Simulation summary

crystal	space group	system	method	result
SnSb2Te	R3m	-	r2SCAN+rVV10	volume per atom 31.7 Å^3/atom
NaAlSn$_{5}$	P1, #1	temperature: 300	r2SCAN+rVV10	c-axis phonon thermal conductivity κ$_{ph}$ at T = 300 K (Boltzmann transport equation, r²SCAN meta-GGA) 1.27 W/mK
chalcopyrite BeSnAs$_{2}$	I-42d, #122	temperature: 300	Boltzmann equation in r2SCAN	r²SCAN-calculated mean κ$_{ph}$ at 300 K 25.8 W/mK; lowest directional κ$_{L}$ at 300 K (r2SCAN, phonon BTE) 23.96 W/mK; ratio of maximum to minimum directional lattice thermal conductivity at 300 K from the Boltzmann transport equation with the r2SCAN functional 1.11; average phonon linewidth-to-frequency ratio at 300 K from the Boltzmann transport equation with r2SCAN 0.27 %; relative coherence contribution to the lattice thermal conductivity at 300 K (BTE, r2SCAN) 0.39 %
W$_{2}$P$_{4}$TeSe$_{3}$	Pm, #6	-	r2SCAN+rVV10	modulus of rigidity (G) 28 GPa; tensile modulus 67 GPa
Cu$_{6}$Zn$_{6}$Al	Fmm2, #42	-	DFT (r2SCAN)	bulk modulus B 128 GPa
Cs2BaPbCl6	P21/c	-	DFT (r2SCAN)	optical dielectric constant calculated with r2SCAN 2.83
SrGe$_{3}$Si$_{4}$	P-3m1, #164	-	DFT (r2SCAN)	bulk modulus B 73 GPa
Sr2ZrTi(BO3)4	P-1	-	DFT (r2SCAN)	total magnetic moment per atom 0.00 Bohr magnetons per atom